First-principles data

compound  symmetry  functional  lowest zone-centre optic mode frequency (negative when imaginary) [cm⁻¹]
ordered Ta1.5Nb0.5Co  No. 42  DFT (PBEsol)  102.9
BeHg3S4  I-42m  PET-OMAD-S (machine-learned potential)  33.09